RPBE + dilute-defect thermodynamics predicts that V on Al's site in Al3V [I4/mmm] (the 2b Al site, D022 structure) (remark: not checked against measurements; it's magnetic in only some functionals) has an effective defect formation energy in the stoichiometric compound at low temperature of 1.19 eV. r2SCAN + dilute-defect thermodynamics gives a vacancy on the silicon sublattice in orthorhombic titanium disilicide (TiSi₂) [No. 63] (Si 4c site with nearest-neighbor Si at 2.38 Å) (remark: not checked against measurements) an effective defect formation energy in the stoichiometric compound at low temperature of 0.88 eV. r2SCAN + dilute-defect thermodynamics predicts that aluminum on the gold site in cubic gold dialuminide (AuAl₂) [No. 225] (remark: not checked against measurements) has an effective defect formation energy in the stoichiometric compound at low temperature of 1.39 eV. RPBE + dilute-defect thermodynamics predicts that nickel on the aluminum site in orthorhombic Ni₅Al₃ [No. 65] (Al at 4j, with b > a) (remark: not checked against measurements) has an effective defect formation energy in the stoichiometric compound at low temperature of 0.94 eV. PBEsol + dilute-defect thermodynamics predicts that off-center Si on the Ta site in hexagonal tantalum disilicide (TaSi₂) [No. 180] (remark: not checked against measurements) has an effective defect formation energy in the stoichiometric compound at low temperature of 3.22 eV. r2SCAN + dilute-defect thermodynamics gives a vacancy on the aluminum sublattice in trigonal Ni₂Al₃ [No. 164] (Al 1a site) (remark: not checked against measurements) an effective defect formation energy in the stoichiometric compound at low temperature of 2.95 eV. PBEsol + dilute-defect thermodynamics gives silicon on the platinum site in orthorhombic platinum monosilicide (PtSi) [No. 62] (remark: not checked against measurements; the crystal distorts easily, so it may depend on the cell) an effective defect formation energy in the stoichiometric compound at low temperature of 2.05 eV. r2SCAN + dilute-defect thermodynamics predicts that an aluminum self-interstitial in cubic nickel monoaluminide (NiAl) [No. 221] (remark: not checked against measurements; a host atom left its site as it relaxed; may not be converged with the cell's size; may depend on the cell's size) has an effective defect formation energy in the stoichiometric compound at low temperature of 5.87 eV. RPBE + dilute-defect thermodynamics predicts that interstitial Nb in Al3Nb [I4/mmm] (having pushed one Al off its site, D022 structure) (remark: not checked against measurements; may not be converged with the cell's size) has an effective defect formation energy in the stoichiometric compound at low temperature of 5.86 eV. r2SCAN + dilute-defect thermodynamics predicts that Y vacancy in Al3Y [P63/mmc] (remark: not checked against measurements) has an effective defect formation energy in the stoichiometric compound at low temperature of 1.81 eV. PBEsol + dilute-defect thermodynamics gives a vacancy on the zirconium sublattice in tetragonal zirconium trialuminide (Al₃Zr) [No. 139] (Al3Zr-type structure) (remark: not checked against measurements) an effective defect formation energy in the stoichiometric compound at low temperature of 1.58 eV. RPBE + dilute-defect thermodynamics predicts that a vacancy on the molybdenum sublattice in cubic trimolybdenum silicide (Mo₃Si) [No. 223] (remark: not checked against measurements) has an effective defect formation energy in the stoichiometric compound at low temperature of 1.92 eV. r2SCAN + dilute-defect thermodynamics gives a vacancy on the tungsten sublattice in tetragonal pentatungsten trisilicide (W₅Si₃) [No. 140] (W(16k)) (remark: not checked against measurements) an effective defect formation energy in the stoichiometric compound at low temperature of 1.29 eV. r2SCAN + dilute-defect thermodynamics gives nickel on the aluminum site in orthorhombic Al₃Ni [No. 62] (8d Wyckoff site of Al) (remark: not checked against measurements) an effective defect formation energy in the stoichiometric compound at low temperature of 1.12 eV. r2SCAN + dilute-defect thermodynamics gives interstitial Si in TiSi [Pnma] (remark: not checked against measurements) an effective defect formation energy in the stoichiometric compound at low temperature of 4.41 eV. RPBE + dilute-defect thermodynamics predicts that a tungsten self-interstitial in hexagonal Al₅W [No. 182] (remark: not checked against measurements; a host atom left its site as it relaxed; may depend on the cell's size) has an effective defect formation energy in the stoichiometric compound at low temperature of 5.65 eV. RPBE + dilute-defect thermodynamics predicts that interstitial Mo in Mo3Al [Pm-3n] (remark: not checked against measurements; may not be converged with the cell's size) has an effective defect formation energy in the stoichiometric compound at low temperature of 7.29 eV. RPBE + dilute-defect thermodynamics gives a vacancy on the nickel sublattice in orthorhombic nickel monosilicide (NiSi) [No. 62] (remark: not checked against measurements) an effective defect formation energy in the stoichiometric compound at low temperature of 1.26 eV. RPBE + dilute-defect thermodynamics gives an aluminum self-interstitial in cubic Al₂Lu [No. 227] (remark: not checked against measurements; a host atom left its site as it relaxed) an effective defect formation energy in the stoichiometric compound at low temperature of 3.67 eV. RPBE + dilute-defect thermodynamics predicts that copper on the aluminum site in orthorhombic Cu₃Al [No. 59] (a < b setting) (remark: not checked against measurements) has an effective defect formation energy in the stoichiometric compound at low temperature of 0.33 eV. RPBE + dilute-defect thermodynamics predicts that a vacancy on the zirconium sublattice in hexagonal Zr₄Al₃ [No. 191] (2d Wyckoff site of Zr) (remark: not checked against measurements) has an effective defect formation energy in the stoichiometric compound at low temperature of 3.40 eV. r2SCAN + dilute-defect thermodynamics gives a vacancy on the titanium sublattice in hexagonal pentatitanium trisilicide (Ti₅Si₃) [No. 193] (crystallographic position 6g, occupied by Ti in the ideal crystal) (remark: not checked against measurements) an effective defect formation energy in the stoichiometric compound at low temperature of 3.47 eV. r2SCAN + dilute-defect thermodynamics gives a vacancy on the aluminum sublattice in rhombohedral Al₅Mo [No. 167] (Al 18e site) (remark: not checked against measurements) an effective defect formation energy in the stoichiometric compound at low temperature of 0.95 eV.